Calculated properties

[LDA] fluorite-type lutetium dihydride: average DOS within approximately ±0.2 eV of the Fermi level = 0.193 states/eV per atom, mean Fermi velocity ⟨v_F⟩ = 7.103 10⁵ m/s
[r²SCAN] TiZrHfN3 [P3m1], +1.2% biaxial strain in the (0001) plane: average DOS within approximately ±0.2 eV of the Fermi level = 0.350 states/eV per atom, E_strain = 4.448 meV per atom, average in-plane stress (tensile positive) = 5.563 GPa
[GGA-PBE] MoCr6Co [P-6m2]: average DOS within approximately ±0.2 eV of the Fermi level = 1.673 states/eV per atom
[r²SCAN] CuGaS2 (copper gallium disulfide) [P4/mmm]: average DOS within approximately ±0.2 eV of the Fermi level = 0.367 states/eV per atom, mean Fermi velocity ⟨v_F⟩ = 6.889 10⁵ m/s
[GGA-PBE] Cr3C2N [P-62m], +1.6% biaxial strain in the (0001) plane (remark: doubtful): average DOS within approximately ±0.2 eV of the Fermi level = 0.404 states/eV per atom, E_strain = 8.679 meV per atom, average in-plane stress (tensile positive) = 10.97 GPa
[r²SCAN] Zr2CN [C2/m], +3.6% biaxial strain in the (001) plane: average DOS within approximately ±0.2 eV of the Fermi level = 0.261 states/eV per atom, E_strain = 50.40 meV per atom, average in-plane stress (tensile positive) = 16.69 GPa
[LDA] FeSi-type SnRh, +1% uniaxial strain along [110], other dimensions held (remark: doubtful): average DOS within approximately ±0.2 eV of the Fermi level = 0.238 states/eV per atom
[GGA-PBE] In2ScP2As [P-6m2], at 4.5 GPa: average DOS within approximately ±0.2 eV of the Fermi level = 0.225 states/eV per atom